Formula	Case	Method	Remark	Smallest-magnitude principal value of the ⁷⁷Se hyperfine tensor [MHz]	Principal value of A(⁷⁷Se) of intermediate magnitude [MHz]	Largest-magnitude principal value of the ⁷⁷Se hyperfine tensor [MHz]
diamond cubic Si	defect pair of S at a substitutional site and Se at a substitutional site (S_Si–Se_Si), charge +1, spin 1/2, about C3v symmetry, nucleus: Se with 3 Si at 2.41 Å, part of the defect, 4.19 Å from the atom with the most spin	HSE06	probably depends on the cell's size; sensitive to the k-mesh; the isotropic part lacks core polarization; in a test radical the isotropic part was over 25% off the all-electron value	520	520	538